DFT results

PBE+D3(BJ) run on ordered Mg0.5Zn0.5Cl2 (space group C2/m, No. 12), two-dimensional structure, 1-layer finished: average nearest-neighbour interatomic distance = 2.483 Å, out-of-plane distance between the outermost atoms = 2.776 Å, a-axis lattice constant = 3.589 Å, lattice parameter b = 6.209 Å
DFT-PBE run on PdCo2 (10-10) surface (space group P63/mmc, No. 194), thickness t = 10.9 Å finished: average nearest-neighbour interatomic distance = 2.430 Å, slab thickness between the outermost nuclei = 9.764 Å, shortest interatomic distance d_min = 2.364 Å
DFT (r2SCAN) run on PdNiGaAs (space group Pmn21), (100) surface, 3.5 Å film finished: average nearest-neighbour interatomic distance = 2.298 Å, slab thickness between the outermost nuclei = 2.454 Å, shortest interatomic distance d_min = 2.239 Å
DFT (LDA) run on vanadium dioxide, film with its surfaces parallel to the (100) planes, approximately 11 Å thick, with Se on the outermost O sites finished: average nearest-neighbour interatomic distance = 1.900 Å, out-of-plane distance between the outermost atoms = 12.48 Å, distance from a substituent to the closest unsubstituted atom of the slab = 2.407 Å